DFT results

rev-vdW-DF2 run on sublimation 1/2 Fe2(StBu)2(NO)4(s) → FeC4H9N2O2S(g), crystalline molecular solid, C2/m symmetry, primitive-cell Z = 1 (remark: this method missed its lab check on differences between like compounds) finished: ZPE(gas) − ZPE(crystal) = -6.3 kJ/mol
rev-vdW-DF2 run on reaction (1/2) Pt2(CO)2Cl4(cr) → PtCCl2O(g), molecular solid crystallizing in P42/m, primitive cell containing 2 formula units (remark: this method missed its lab check on differences between like compounds) finished: ZPE(gas) − ZPE(crystal) = -4.2 kJ/mol
rev-vdW-DF2 run on the sublimation 1/2 Ga2(C11H23NO3)2(Me)2(s) → GaC12H26NO3(g) (C11H23NO3 has SMILES COCCN(CC(C)(C)[O-])CC(C)(C)[O-]), molecular crystal, space group P-1, 1 formula unit per primitive cell, hypothetical packing copied from the Al analogue (remark: this method missed its lab check on differences between like compounds) finished: ZPE(gas) − ZPE(crystal) = -5.4 kJ/mol
rev-vdW-DF2 run on solid Cr(tBu-amd)2(C4H6N3) (C4H6N3 has SMILES Cc1n[n-]c(C)n1), molecular solid crystallizing in C2/c, primitive cell containing 2 formula units (remark: this method missed its lab check on differences between like compounds) finished: ZPE(gas) − ZPE(crystal) = -4.4 kJ/mol
rev-vdW-DF2 run on Se2Cl2 in solid form, molecular solid crystallizing in P21/c, primitive cell containing 4 formula units (remark: this method missed its lab check on differences between like compounds; the crystal's bond lengths may be wrong, to judge by measurements) finished: ZPE(gas) − ZPE(crystal) = -1.7 kJ/mol